Crystal	System	Functional	Remark	Result
monoclinic HfO2	Mg on the Hf site neighboring C on the O site, charge -2, on the O site with 3 Hf at 2.04 to 2.14 Å, atom: C with 1 O at 1.59 Å and 3 Hf at 2.15 to 2.33 Å, part of the defect	HSE06 ΔSCF on r2SCAN geometries	such values missed their lab check	core-level C 1s binding-energy shift (relative to interstitial C at charge +4) -10.23 eV
amorphous SiO2 with 4.1 OH per nm²	C atom (in C2H6NSi; bonded to 3 H and N) of the adsorbed product of the step O-SiH(NMe2)2* → O-SiH(NMeCH2)* + HNMe2 (earlier: SiH(NMe2)3 binds at O-H and loses NMe2 as HNMe2), coverage 0.69 per nm²	HSE06 ΔSCF on r2SCAN+rVV10 geometries	not checked against measurements; one small patch, and a learned potential made the glass; the surface is metastable, as it has a lower form; the product may have lower forms	core-level C 1s binding-energy shift (relative to C bonded to 3 H and N in gaseous SiH(NMe2)3) 0.26 eV